TiO$_2$ (No. 154) by PBE -> formation energy -3.03 eV per atom [observed: TiO2 (rutile, P42/mnm): formation enthalpy = -944 kJ/mol (298 K)]